Calculations on Pt_1 on Ta(110) with r2SCAN+rVV10 yield a distance to the nearest Ta atom (at the easiest hop's saddle) of 2.48 Å, a height above the clean surface's outermost atom (at the easiest hop's saddle) of 1.91 Å, a Bader charge (at the easiest hop's saddle) of -1.02 e and a magnitude of its Hirshfeld spin moment (at the easiest hop's saddle) of 0.00 μB.